Calculated properties

Q: What does hybrid DFT (HSE06) give for an isolated sheet of ordered Hf<sub>0.5</sub>Zr<sub>0.5</sub>STe?
A: The E<sub>vac</sub> − E<sub>CBM</sub> is 4.81 eV.

Task: estimate the DFT (r2SCAN) result for Sr<sub>4</sub>PtAg (P4/mmm, No. 123).
Answer: a-axis length 5.341 Å and cell parameter along the c axis 7.624 Å

Task: estimate the DFT (r2SCAN) result for oxygen on the fluorine site (O<sub>F</sub>) (5-fold site) in CsAgF<sub>3</sub> (I4/mcm, No. 140) (16.7% O doping).
Answer: electronic density of states near the Fermi level (within about 0.4 eV) 0.613 states/eV per atom

Q: What does HSEsol give for lead on the silicon site (Pb<sub>Si</sub>) (site 1 of 2) in Pt<sub>2</sub>Si (P31m, No. 157) (1/9 substitution)?
A: The electronic density of states near the Fermi level (within about 0.4 eV) is 0.138 states/eV per atom.

Q: What does r2SCAN+rVV10 give for CaCu<sub>3</sub>Si<sub>4</sub>O<sub>12</sub> (Im-3, No. 204)?
A: The average electron effective mass is 7.72 m_0.

Task: estimate the DFT-LDA result for LuAgTe2 (P-3m1).
Answer: calculated minimum direct energy gap 1.254 eV

Q: What does AM05 give for a neutral B interstitial in LiBa3Ta2O9 (P-3m1) (30-atom cell, from the pure elements) (remark: doubtful: it includes the strain energy of another functional's geometry)?
A: The defect formation enthalpy ΔH<sub>f</sub> is -3.93 eV.

Task: estimate the DFT (r2SCAN) result for gallium on the silicon site (Ga<sub>Si</sub>) in Y<sub>2</sub>Fe<sub>2</sub>CSi<sub>2</sub> (C2/m, No. 12) (1/8 substitution).
Answer: electronic density of states near the Fermi level (within about 0.4 eV) 0.430 states/eV per atom

Task: estimate the DFT-LDA result for HfTiPdCu(110) surface (P4mm, No. 99) (9.1 Å slab).
Answer: WF 4.53 eV

Task: estimate the SOGGA result for Mn15VB16 (P1).
Answer: electronic density of states near the Fermi level (within about 0.4 eV) 0.693 states/eV per atom, spin polarization near the Fermi level 25.58 % and maximum spin magnetic moment on a single atom 1.871 μB

Q: What does DFT (r2SCAN) give for HfFeGe(100) surface (I4/mmm, No. 139) (5.6 Å slab) (remark: doubtful)?
A: The WF is 4.39 eV.

Task: estimate the DFT (PBEsol) result for PdTl<sub>2</sub>Cl<sub>6</sub> (Fm-3m, No. 225).
Answer: atomic volume 25.0 A^3/atom

Q: What does DFT (PBEsol) give for Pd<sub>4</sub>Bi<sub>3</sub>(101) surface (I4/mmm, No. 139) (3.5 Å slab)?
A: The mean nearest-neighbour (NN) spacing is 2.706 Å, the film thickness measured between the outermost atomic centers is 2.293 Å and the shortest interatomic distance is 2.700 Å.

Task: estimate the hybrid DFT (HSE06) result for UWC<sub>2</sub>(100) surface (Pnma, No. 62) (11.2 Å slab).
Answer: electronic density of states near the Fermi level (within about 0.2 eV) 0.366 states/eV per atom

Task: estimate the hybrid DFT (HSE06) result for Ca<sub>5</sub>Mg (P-62m, No. 189).
Answer: electronic density of states near the Fermi level (within about 0.4 eV) 0.827 states/eV per atom

Task: estimate the DFT (PBEsol) result for Ba<sub>2</sub>Pt<sub>2</sub>Ga<sub>3</sub>Pb (P1, No. 1).
Answer: atomic volume 24.2 A^3/atom